Computed values

bare W(110), tetrakis(ethylmethylamido)hafnium adsorbed on a full inhibitor layer of butanal (bound by butanal → C4H7O* + ½ H2; 4.0 per nm²), 1.48 nm² cell, gas at 10 Pa by transition-state theory on rev-vdW-DF2//r2SCAN+rVV10 (remark: not checked against measurements; with estimated vibrations) => common logarithm of the fraction of sites occupied by the intact molecule at equilibrium at 250 °C, disregarding reactions -11.9
non-crystalline HfO₂ with 6.7 surface OH groups per square nanometer, tetrakis(tert-butoxo)hafnium adsorbed on a full inhibitor layer of butylphosphonic acid (bound by BuPO3H2 + OH* → PC4H10O3* + H2O; 3.3 per nm²), 1.19 nm² supercell, gas pressure 10 Pa by transition-state theory on ωB97M-V//r2SCAN+rVV10 (remark: not checked against measurements; crowded by its periodic images; one patch of a glass that a learned potential made; with estimated vibrations) => common logarithm of the fraction of sites occupied by the intact molecule at equilibrium at 250 °C, disregarding reactions -6.8
bare Ru(0001) surface, methoxo(methyl)bis(methylcyclopentadienyl)hafnium adsorbed on a full inhibitor layer of butylphosphonic acid (bound by BuPO3H2 → PC4H10O3* + ½ H2; 5.7 per nm²), 1.57 nm² supercell, gas pressure 10 Pa by transition-state theory on r2SCAN+rVV10 (remark: not checked against measurements; the reference layer relaxed to a lower form; with estimated vibrations) => common logarithm of the fraction of sites occupied by the intact molecule at equilibrium at 250 °C, disregarding reactions -9.3
α-cristobalite SiO₂(101) surface with a single-silanol density of 4.9 nm⁻², bis(ethylcyclopentadienyl)ruthenium adsorbed on a full inhibitor layer of (dimethylamino)trimethylsilane (bound by SiMe3(NMe2) + H* → SiC3H9* + C2H7N; 2.5 per nm²), less one molecule per cell,, 1.63 nm² supercell, gas pressure 10 Pa by transition-state theory on optB88-vdW//r2SCAN+rVV10 (remark: not checked against measurements; with estimated vibrations) => common logarithm of the fraction of sites occupied by the intact molecule at equilibrium at 250 °C, disregarding reactions -4.5
clean (100) surface of TiN, (benzene)(1,3-cyclohexadiene)ruthenium adsorbed on a full inhibitor layer of bis(dimethylamino)dimethylsilane (bound by SiMe2(NMe2)2 → SiC4H12N* + C2H6N*; 1.1 per nm²), 1.78 nm² supercell, gas pressure 10 Pa by transition-state theory on r2SCAN+rVV10 (remark: not checked against measurements; its electronic state is in doubt; with estimated vibrations) => common logarithm of the fraction of sites occupied by the intact molecule at equilibrium at 250 °C, disregarding reactions -7.6
bare Mo(110), Mo(C6H6)2 adsorbed on a full inhibitor layer of bis(dimethylamino)dimethylsilane (bound by SiMe2(NMe2)2 → SiC6H17N2* + ½ H2; 2.0 per nm²), less one molecule per cell,, 1.54 nm² cell, gas at 10 Pa by transition-state theory on r2SCAN+rVV10 (remark: not checked against measurements; a structure isn't fully relaxed; its electronic state is in doubt; the inhibitors move aside, over an unknown barrier; with estimated vibrations) => common logarithm of the fraction of sites occupied by the intact molecule at equilibrium at 250 °C, disregarding reactions 0.0
hydroxylated monoclinic ZrO2(-111), with 4.5 bridging OH per nm², MoO2Cl2 adsorbed on a full inhibitor layer of acetic acid (bound by AcOH + OH* → C2H3O2* + H2O; 4.5 per nm²), 1.33 nm² cell, gas at 10 Pa by transition-state theory on ωB97M-V//r2SCAN+rVV10 (remark: not checked against measurements; with estimated vibrations) => common logarithm of the fraction of sites occupied by the intact molecule at equilibrium at 400 °C, disregarding reactions -0.2
amorphous Al2O3 with 7.2 OH per nm², bis(ethylcyclopentadienyl)ruthenium adsorbed on a full inhibitor layer of ethanol (bound by EtOH + OH* → C2H5O* + H2O; 5.4 per nm²), 1.11 nm² cell, gas at 10 Pa by transition-state theory on r2SCAN+rVV10 (remark: not checked against measurements; one patch of a glass that a learned potential made; the slab has a lower form; with estimated vibrations) => common logarithm of the fraction of sites occupied by the intact molecule at equilibrium at 250 °C, disregarding reactions -7.9
a-Si₃N₄ surface bearing 4.3 NH₂ groups and 4.3 NH groups per nm², tricarbonyl(trimethylenemethane)ruthenium adsorbed on a full inhibitor layer of acetic acid (bound by AcOH + NH2* → C2H3O2* + NH3; 4.3 per nm²), 1.16 nm² supercell, gas pressure 10 Pa by transition-state theory on r2SCAN+rVV10 (remark: not checked against measurements; one patch of a glass that a learned potential made; the slab has a lower form; with estimated vibrations) => common logarithm of the fraction of sites occupied by the intact molecule at equilibrium at 250 °C, disregarding reactions -8.2
amorphous TiO2 with 4.1 OH per nm², tetrakis(dimethylamido)titanium adsorbed on a full inhibitor layer of bis(dimethylamino)dimethylsilane (bound by SiMe2(NMe2)2 + H* → SiC4H12N* + C2H7N; 2.0 per nm²), 1.46 nm² cell, gas at 10 Pa by transition-state theory on rev-vdW-DF2//r2SCAN+rVV10 (remark: not checked against measurements; one patch of a glass that a learned potential made; with estimated vibrations) => common logarithm of the fraction of sites occupied by the intact molecule at equilibrium at 250 °C, disregarding reactions -8.3
Cu native-oxide surrogate, Cu₂O(100) with 5.6 bridging OH per square nanometer, tetrakis(tert-butoxo)hafnium adsorbed, 1.43 nm² supercell, gas pressure 10 Pa by transition-state theory on r2SCAN+rVV10 (remark: not checked against measurements; crowded by its periodic images; includes a rearrangement of the surface) => common logarithm of the fraction of sites occupied by the intact molecule at equilibrium at 250 °C, disregarding reactions -5.8
clean (001) surface of C54-TiSi₂, tricarbonyl(trimethylenemethane)ruthenium adsorbed on a full inhibitor layer of pyridine (bound by pyridine → C5H4N* + H*; 3.8 per nm²), less one molecule per cell,, 1.57 nm² supercell, gas pressure 10 Pa by transition-state theory on optB88-vdW//r2SCAN+rVV10 (remark: not checked against measurements; the slab has a lower form; with estimated vibrations) => common logarithm of the fraction of sites occupied by the intact molecule at equilibrium at 250 °C, disregarding reactions -6.5
amorphous MoO3 with 4.1 OH per nm² (a model of molybdenum's native oxide), bis(cyclopentadienyl)dimethylhafnium adsorbed, 1.46 nm² cell, gas at 10 Pa by transition-state theory on HSE06-D3(BJ)//r2SCAN+rVV10 (remark: not checked against measurements; one patch of a glass that a learned potential made) => common logarithm of the fraction of sites occupied by the intact molecule at equilibrium at 250 °C, disregarding reactions -6.1
amorphous WO₃ with 4.1 OH/nm² (model of the native oxide on W), (cyclopentadienyl)tris(dimethylamido)hafnium adsorbed, 1.46 nm² supercell, gas pressure 10 Pa by transition-state theory on r2SCAN+rVV10 (remark: not checked against measurements; one patch of a glass that a learned potential made) => common logarithm of the fraction of sites occupied by the intact molecule at equilibrium at 250 °C, disregarding reactions -1.8